Computed values

We ran HSE06 hybrid DFT on LiSrAlN2 [P2_1/c, no. 14] and found that its calculated Eg^dir is 3.54 eV.
We ran r2SCAN meta-GGA on GaCrMo2O8 [Immm, no. 71] and found that its largest atomic magnetic moment is 2.24 μB, its magnetization is 0.00 T and its energy by which FM order is favored over the best competing order is -19 meV per magnetic atom.
When Ta2MoAs [P4/nmm, no. 129] is calculated with r2SCAN+rVV10, the total magnetic moment per atom is 0.00 μ_B/atom.
When BaSr2Ge3O9 [P-1, no. 2] is calculated with DD-r2SCANH with spin-orbit coupling, the DD-r²SCANH direct–fundamental gap difference Eg,dir − Eg is 0.00 eV.
When a neutral vacant S site (Va_{S}) in K2Cu2ThS4 [C2/m, no. 12] is calculated with r2SCAN meta-GGA, the vacancy-induced Δμ_tot is 0.00 μB.
We ran HSE06 hybrid DFT on AuInO2 [P63/mmc] and found that its calculated Eg^dir is 2.47 eV and its calculated band gap in the presence of spin-orbit coupling is 0.96 eV.
When interstitial H in Ag2HgSiTe4 [I-4] is calculated with the study of a defect (r2SCAN+rVV10, against HSE06's band edges), the ΔEf of the defect at midgap under optimal growth conditions for its formation is 1.47 eV.
When CaHfN2 [Fd-3m] is calculated with HSE06 hybrid DFT, the calculated E_gap is 1.25 eV.
When Hf2Pd2SnSb [P-4m2, no. 115] is calculated with r2SCAN+rVV10, the total magnetic moment per atom is 0.00 μ_B/atom.
When CdGeN2 [Pna21] is calculated with r2SCAN meta-GGA, the enthalpy of formation is -0.09 eV per atom.
We ran r2SCAN+rVV10 on a (100)-oriented surface of SnTeO4F2 [P2_1/c, no. 14] (remark: about 2.7 eV less on a face of like energy) and found that its ionisation potential from a semi-local functional is 9.75 eV and its semilocal electron affinity χ = E_vac − EC is 8.11 eV.
When Heusler Co2MnSi is calculated with r2SCAN, from the Fermi surface, the average plasma frequency ωp is 4.86 eV.
We ran HSE06 hybrid DFT on Cs8Co3MnW2Re2N14 [P1, no. 1] and found that its calculated E_gap is 2.06 eV.
When Na2VSi2O7 [C2/c, no. 15] is calculated with r2SCAN+U (remark: the magnetic order is undecided), the largest atomic magnetic moment is 0.81 μB, the magnetization is 0.09 T and the energy by which FM order is favored over the best competing order is 0.0 meV per magnetic atom.
We ran r2SCAN meta-GGA on Gd2MgHfO6 [P2_1/c, no. 14] and found that its volume per atom is 12.3 Å³ per atom.
When Al8SnO14 [C2/m, no. 12] is calculated with r2SCAN meta-GGA, the total magnetic moment per atom is 0.00 μ_B/atom.